DFT results

Sr2ZrTaO6 (Fm-3m), ε_[110] = -0.5%, uniaxial; DFT (PBEsol); calculated band gap 0.00 eV
Ga4Al4Te3SeS4 (P3m1), ε_[11-20] = -4.5%, uniaxial; HSE06+D3; calculated band gap 1.09 eV
D019 Mn3Ga, under an applied pressure of 4 GPa; PBEsol+DMFT (remark: not the ground state); largest lasting moment of a d shell in the paramagnet 3.044 μB; largest instantaneous moment of a d shell 3.343 μB
Zr2FeIr (P4/mmm), spins parallel; SCAN+rVV10; magnetic moment 0.25 μB per atom
gold (Au), ε_[110] = -1.2%, uniaxial; WC; density of states within about 0.2 eV of the Fermi level 0.291 states/eV per atom; mean Fermi velocity 13.24 10⁵ m/s
In3B3N4As2 (Amm2); optB88-vdW; calculated band gap 0.00 eV
Ca4Co3Ir3Pb2 (R-3m), (0001) plane strained biaxially by +3%; DFT (r2SCAN); volume 20.5 Å³ per atom
LaAu4Ga3 (P4/mmm); PET-OMAD-S (machine-learned potential); volume 19.6 Å³ per atom
Cs2HfCl4Br2 (C2/m); DFT (r2SCAN) (remark: doubtful); electron effective mass 2.13 electron masses
Ca2TeSeS2 (Pmm2); MS-PBEl; density of states within about 0.2 eV of the Fermi level 0.317 states/eV per atom
Hg2RhAl3 (R-3m), under an applied pressure of 10 GPa; hybrid DFT (HSE06); bulk modulus 145 GPa
C8H19AlCl2N2 (P21); rVV10; calculated band gap 3.76 eV
CuGaCl4 (P-1); SevenNet-0+D3(BJ) (machine-learned potential) (remark: without LO-TO splitting); highest zone-center phonon 348 cm⁻¹
C6H4F8N2O6 (P-1), ε_[100] = -0.5%, uniaxial; rVV10; calculated smallest direct gap 4.333 eV
ZrSnMoO6 (Cm); PET-OMat-S (machine-learned potential) (remark: doubtful: it relaxed to a cell whose proportions differ from the given one's by over 8%); bulk modulus 119 GPa
Sc3VIr4 (R-3m); DFT-LDA; density of states within about 0.2 eV of the Fermi level 1.048 states/eV per atom; spin polarisation near the Fermi level 53.38 %; largest spin moment on one atom 1.191 μB
ZrCo2Al (Fm-3m); OFR2; volume 13.5 Å³ per atom
Ba2Zn2PBiO (Cm); DFT-LDA (remark: doubtful: it includes the strain energy of another functional's geometry); formation energy -1.14 eV per atom
Y3InN2 (P63/mmc), at 8 GPa; DFT (r2SCAN); density of states within about 0.4 eV of the Fermi level 0.313 states/eV per atom
K2ZrPoO6 (P4/mmm), ordered, space group P4/mmm, 67% unlike pairs; DFT (PBEsol); volume 14.1 Å³ per atom
Fe3In2B2 (Cmmm); DFT (PBEsol); formation energy -0.05 eV per atom
V3InN (Cmcm); DFT (PBEsol); formation energy -0.57 eV per atom
TiMo2TaS8 (P-6m2), +1.6% uniaxial strain along [1-100]; r²SCAN+D3(BJ); density of states within about 0.4 eV of the Fermi level 0.294 states/eV per atom; energy relative to the unstrained cell 2.506 meV/atom; uniaxial stress, positive in tension 2.909 GPa
KAlSe2 (I4/mcm), (001) plane strained biaxially by -1.2%; revTPSS; onset of strong absorption (10 per μm) 3.949 eV; reflectance at 589 nm 17.63 %; refractive index at 589 nm 2.447; extinction coefficient at 589 nm 0.000; refractive index at 193 nm 2.065; extinction coefficient at 193 nm 2.127
V4CdO10 (Amm2), uniaxial strain ∥ [001]: +1.5%, transverse dimensions constant; PBEsol+DMFT; largest lasting moment of a d shell in the paramagnet 1.022 μB; largest instantaneous moment of a d shell 1.624 μB
SnSiO4 (Cc); DFT (r2SCAN); electron effective mass 0.53 electron masses
CaFeC (P4/nmm); TPSS (remark: doubtful: it includes the strain energy of another functional's geometry); formation energy -0.13 eV per atom
Hf4Fe3Pt (Pmmm), FM ordering; AM05; magnetic moment 0.21 μB per atom
SiSe2 (P63/mmc); BEEF-vdW (remark: doubtful: it relaxed to a cell whose proportions differ from the given one's by over 8%); calculated band gap 0.00 eV; vs experiment: SiSe2 (phase not stated): band gap 2.4 eV
LuCo (R-3m); DFT (r2SCAN); magnetic moment 0.47 μB per atom
C7H3ClN2O2 (P-1), under an applied pressure of 3 GPa; DD-PBE0; calculated smallest direct gap 4.715 eV
krypton (Kr) (Fm-3m), under an applied pressure of 4 GPa; DFT-LDA; hole mass (harmonic mean over directions) 0.939 m_e